Calculated properties

formula	system	theory	shortest distance from the molecule's H to an inhibitor's H [Å]	height of the precursor's Hf above the undisturbed layer's top heavy atom [Å]	net Bader charge of the adsorbed molecule [e]
clean (110) facet of W	tetrakis(ethylmethylamido)hafnium adsorbed on a full inhibitor layer of butanal (bound by butanal → C4H7O* + ½ H2; 4.0 per nm²), in-plane cell area 1.48 nm²	r²SCAN+rVV10	2.06	2.9	0.02